Computed values

We ran optB88-vdW on ZrMo2Se8 (P-3m1) (remark: doubtful: the gap is so narrow that the bands may be inverted) and found that its hole effective mass (harmonic mean over directions) is 0.504 m_0.